DFT results

In the lab, HgS (phase not stated) shows an ionisation energy of 5.9 eV (photoelectric threshold). DFT-PBE predicts that the (110) surface of metacinnabar (mercury sulfide) (14.6 Å thick film) has a VBM depth below vacuum of 5.60 eV. DFT (LDA) gives Al₂PAs (112̄0) (R3m, No. 160) (5.9 Å thick film) a VBM depth below vacuum of 5.63 eV.